Computed values

Calculations on rhombohedral Rb3SbF6 (R3, No. 146) (-1% biaxial strain in the (0001) plane) with PBEsol+D3(BJ) yield a calculated minimum vertical band gap of 4.404 eV.